First-principles data

Crystal & Symmetry & Theory & Result \\
\hline
Gd2Ni2O5 & P4/mmm & r²SCAN+U & crystallographic density D$_{x}$ 8.18 g/cm3; energy above the lowest-energy combination of other phases 276 meV atom⁻¹ \\
Li2HfP2 & P-3m1 & r²SCAN+rVV10 & crystallographic density D$_{x}$ 5.08 g/cm3; energy above the lowest-energy combination of other phases -33 meV atom⁻¹; cohesive energy per atom 4.46 eV/atom \\
Y$_{7}$HoO$_{12}$ & I2$_{1}$2$_{1}$2$_{1}$, orthorhombic & r2SCAN & crystallographic density D$_{x}$ 5.46 g/cm3; energy above the lowest-energy combination of other phases 0 meV atom⁻¹ \\
Pd$_{9}$Mn$_{2}$Ta & I4/mmm, tetragonal & r2SCAN & crystallographic density D$_{x}$ 11.48 g/cm3; energy above the lowest-energy combination of other phases 51 meV atom⁻¹; cohesive energy per atom 4.67 eV/atom; density of states at the Fermi energy 0.59 per eV per atom \\
Sn$_{9}$TiO$_{20}$ & Cmmm, orthorhombic & r2SCAN & crystallographic density D$_{x}$ 6.66 g/cm3; energy above the lowest-energy combination of other phases 10 meV atom⁻¹; cohesive energy per atom 4.99 eV/atom \\
SnGaCa$_{2}$ & Amm2, orthorhombic & r2SCAN & crystallographic density D$_{x}$ 3.95 g/cm3; energy above the lowest-energy combination of other phases 20 meV atom⁻¹; cohesive energy per atom 3.24 eV/atom; density of states at the Fermi energy 0.37 per eV per atom \\
Ti2SiAs3 & P-4m2 & r2SCAN & crystallographic density D$_{x}$ 5.98 g/cm3; energy above the lowest-energy combination of other phases 77 meV atom⁻¹; cohesive energy per atom 4.45 eV/atom; density of states at the Fermi energy 0.29 per eV per atom \\
chalcopyrite SnMgAs$_{2}$ & - & r2SCAN & crystallographic density D$_{x}$ 4.40 g/cm3; energy above the lowest-energy combination of other phases -40 meV atom⁻¹; cohesive energy per atom 3.09 eV/atom \\
AlMgSr & Imma, orthorhombic & r2SCAN & crystallographic density D$_{x}$ 2.85 g/cm3; energy above the lowest-energy combination of other phases 35 meV atom⁻¹; cohesive energy per atom 2.54 eV/atom; density of states at the Fermi energy 0.59 per eV per atom \\
InGeS$_{3}$ & P$\bar{3}$1m, trigonal & r²SCAN+rVV10 & crystallographic density D$_{x}$ 4.19 g/cm3; energy above the lowest-energy combination of other phases 6 meV atom⁻¹; cohesive energy per atom 3.76 eV/atom \\
Li2Ga2GeS6 & Fdd2 & r2SCAN & crystallographic density D$_{x}$ 2.89 g/cm3; energy above the lowest-energy combination of other phases 32 meV atom⁻¹; cohesive energy per atom 3.70 eV/atom \\
GaCo$_{4}$Mn$_{3}$ & I4/mmm, tetragonal & r2SCAN & crystallographic density D$_{x}$ 8.54 g/cm3; energy above the lowest-energy combination of other phases 44 meV atom⁻¹; cohesive energy per atom 4.08 eV/atom; density of states at the Fermi energy 0.62 per eV per atom \\